Calculated properties

r2SCAN gives PdFe in P4/nmm, no. 129 a ⟨V_Bader⟩(Fe) of 11.3 Å³ and a ⟨V_Bader⟩(Pd) of 16.1 Å³.
r2SCAN predicts that CaAg2AlF8 in P2/m has a ⟨V_Bader⟩(Ag) of 17.1 Å³, a ⟨V_Bader⟩(Ca) of 12.5 Å³, a ⟨V_Bader⟩(Al) of 3.1 Å³ and a ⟨V_Bader⟩(F) of 14.7 Å³.
r2SCAN predicts that ZrHf2N in Cmmm, no. 65 has a ⟨V_Bader⟩(Hf) of 20.4 Å³, a ⟨V_Bader⟩(Zr) of 17.8 Å³ and a ⟨V_Bader⟩(N) of 12.1 Å³.
r2SCAN predicts that Rh3Sr3Si2 in Pnma, no. 62 has a ⟨V_Bader⟩(Sr) of 19.3 Å³, a ⟨V_Bader⟩(Rh) of 27.8 Å³ and a ⟨V_Bader⟩(Si) of 18.0 Å³.
r²SCAN+rVV10 gives C17H14FIO2S in P-1, no. 2 a ⟨V_Bader⟩(C) of 10.0 Å³, a ⟨V_Bader⟩(H) of 6.6 Å³, a ⟨V_Bader⟩(O) of 15.1 Å³, a ⟨V_Bader⟩(S) of 15.3 Å³, a ⟨V_Bader⟩(I) of 44.2 Å³ and a ⟨V_Bader⟩(F) of 16.1 Å³.
r²SCAN+U predicts that K2NiP2O6 in R-3m has a ⟨V_Bader⟩(K) of 17.3 Å³, a ⟨V_Bader⟩(Ni) of 9.0 Å³, a ⟨V_Bader⟩(P) of 5.2 Å³ and a ⟨V_Bader⟩(O) of 14.7 Å³.
r2SCAN gives AcCsO2 in P6_3/mmc, no. 194 a ⟨V_Bader⟩(Cs) of 33.3 Å³, a ⟨V_Bader⟩(Ac) of 22.9 Å³ and a ⟨V_Bader⟩(O) of 17.5 Å³.
r2SCAN gives Sn2GaSr3 in Pnma, no. 62 a ⟨V_Bader⟩(Sr) of 23.3 Å³, a ⟨V_Bader⟩(Ga) of 31.3 Å³ and a ⟨V_Bader⟩(Sn) of 51.6 Å³.
r²SCAN+rVV10 predicts that LaNaFr2Cl6 in Fm-3m, no. 225 has a ⟨V_Bader⟩(Fr) of 44.3 Å³, a ⟨V_Bader⟩(Na) of 8.6 Å³, a ⟨V_Bader⟩(La) of 20.1 Å³ and a ⟨V_Bader⟩(Cl) of 35.0 Å³.
r²SCAN+U predicts that NiMgGe2O6 in C2/c, no. 15 has a ⟨V_Bader⟩(Mg) of 4.7 Å³, a ⟨V_Bader⟩(Ni) of 8.7 Å³, a ⟨V_Bader⟩(Ge) of 7.8 Å³ and a ⟨V_Bader⟩(O) of 13.2 Å³.
r²SCAN+rVV10 gives Bi2BaSb in C2/m, no. 12 a ⟨V_Bader⟩(Ba) of 29.0 Å³, a ⟨V_Bader⟩(Bi) of 37.1 Å³ and a ⟨V_Bader⟩(Sb) of 36.6 Å³.
r2SCAN predicts that AuAg2Sb in I4/mmm, no. 139 has a ⟨V_Bader⟩(Ag) of 17.4 Å³, a ⟨V_Bader⟩(Au) of 21.2 Å³ and a ⟨V_Bader⟩(Sb) of 21.6 Å³.
r2SCAN predicts that InFeNb6 in Pm-3, no. 200 has a ⟨V_Bader⟩(Nb) of 17.4 Å³, a ⟨V_Bader⟩(Fe) of 16.5 Å³ and a ⟨V_Bader⟩(In) of 20.5 Å³.
r2SCAN predicts that Y8P3NS4 in R-3m, no. 166 has a ⟨V_Bader⟩(Y) of 15.0 Å³, a ⟨V_Bader⟩(P) of 28.9 Å³, a ⟨V_Bader⟩(N) of 19.6 Å³ and a ⟨V_Bader⟩(S) of 27.7 Å³.
r2SCAN predicts that Cu3AgZn2 in C2/m has a ⟨V_Bader⟩(Cu) of 12.3 Å³, a ⟨V_Bader⟩(Ag) of 17.0 Å³ and a ⟨V_Bader⟩(Zn) of 12.5 Å³.
r2SCAN predicts that AlRb3H6 in Fm-3m, no. 225 has a ⟨V_Bader⟩(Rb) of 27.8 Å³, a ⟨V_Bader⟩(Al) of 4.7 Å³ and a ⟨V_Bader⟩(H) of 13.8 Å³.